First-principles data

Q: What does PET-MAD-S 1.6 (machine-learned potential) give for Al3In3P3Sb2As (#1)?
A: The cell volume per atom is 26.0 A^3/atom.

Q: What does DFT (PBE) give for Sn6Cr2Ti (#21) (remark: doubtful)?
A: The DOS within ~0.2 eV of EF is 0.670 states/eV per atom, the spin polarisation in the vicinity of the Fermi level is 4.48 % and the maximum spin magnetic moment on a single atom is 2.985 μB.

Task: estimate the PBE+U result for CdNiV2O6 (P1).
Answer: maximum spin magnetic moment on a single atom 1.800 μB

Q: What does DFT-LDA give for pyrite-type CuS2 (starting from the Pa-3 structure) (remark: doubtful: it includes the strain energy of another functional's geometry)?
A: The formation energy from the elements is -0.30 eV per atom.

Q: What does DFT (PBEsol) give for Ni2MnGa (I4/mmm) (-1.5% uniaxial strain along [100])?
A: The c-axis length is 6.734 angstrom, the mass density is 8.697 g/cc, the average nearest-neighbor distance is 2.491 angstrom, the shortest Ni–X distance (X in the first shell) is 2.490 angstrom, the longest Ni–X distance (X = first-shell neighbor) is 2.620 angstrom and the average strain perpendicular to the loading direction is 0.581 %.
When unstrained Ni2MnGa (L2_1, Fm-3m) is measured, the density is 8.22 g/cm³ (single crystal, X-ray density from cell with a = 5.805 A, X-ray diffraction). When unstrained Ni2MnGa (non-modulated tetragonal martensite, I4/mmm) is measured, a = 3.852, c = 6.58 Å.

Task: estimate the DFT (PBE) result for Si2CGe (P-4m2) (+2% biaxial strain in the (001) plane, other dimensions held) (remark: without LO-TO splitting).
Answer: highest optical phonon frequency at Γ 582 cm^-1

Q: What does rVV10 give for Ge3Si7 (#44) (ε_biax = +3% in the (001) plane, all other strains zero)?
A: The conduction-band effective mass is 0.27 m0.

Q: What does PBE+D3(BJ) give for TiSn3S2Se6 (P3m1)?
A: The cell volume per atom is 23.8 A^3/atom.

Task: estimate the DFT (PBEsol) result for Ni3Pt3RuMn (#99).
Answer: DOS within ~0.2 eV of EF 1.284 states/eV per atom, spin polarisation in the vicinity of the Fermi level -13.96 % and maximum spin magnetic moment on a single atom 3.508 μB

Q: What does HSE06@PBE give for Cd2HgZnTe4 (P3m1) (P3m1 order with 20% unlike pairs)?
A: The computed band gap is 0.92 eV.

Q: What does DFT (PBE) give for Nb2Ta2CN3 (#123) (6 GPa)?
A: The cell volume per atom is 10.7 A^3/atom.

Q: What does DFT (PBEsol) give for Zn2MgO3 (#156) (ε_[1-100] = -2%, uniaxial)?
A: The cell volume per atom is 11.8 A^3/atom.